Simulation summary

## tetragonal FeCoNi (space group I4mm), pressurized to 16 GPa
MEAM (force field) results
mean atomic volume: 10.6 Å³ per atom